First-principles data

Formula, Case, Functional, Remark, Metastable (1+/0) donor level above the valence band [eV], Metastable (1+/0) donor level below the conduction band [eV]
zinc-blende GaP, S on the P site adjacent to Te on the P site, HSE06, the host may rearrange around S_P–Te_P(0), 1.40, 0.84